Formula; Space group; Case; Method; Remark; Result
Pr2CuN3; Immm; -; HSE06; -; "density of states within about 0.2 eV of the Fermi level 0.223 states/eV per atom; spin polarisation near the Fermi level 61.01 %; largest spin moment on one atom 1.758 μB"
Cu2SiTe3; Cm; Imm2 order; BEEF-vdW; -; density of states within about 0.4 eV of the Fermi level 0.176 states/eV per atom
PtFe3Hf4; P4/mmm; -; vdW-DF-cx; -; density of states within about 0.2 eV of the Fermi level 0.539 states/eV per atom
AlRhIrMg; F-43m; -; PBEsol; -; computed band gap 0.0 eV
ZnNi6Mn; P-6m2; -; OFR2; -; net moment 0.8 μB per atom
MgMoIr2; P4/mmm; -; PBEsol; -; "density of states within about 0.2 eV of the Fermi level 0.593 states/eV per atom; mean Fermi velocity 5.703 10⁵ m/s; shear modulus (Hill average) 121.3 GPa; Young's modulus (Hill average) 304.6 GPa; elastic constant C11 434.1 GPa; elastic constant C12 81.42 GPa"
Al4ZnAs4Se; R3m; -; r²SCAN; -; volume 23 Å³ per atom
VMnCoS4; Cm; spins up-up-down; AM05; doubtful: it includes the strain energy of another functional's geometry; energy relative to the parallel start 42.74 meV per Mn atom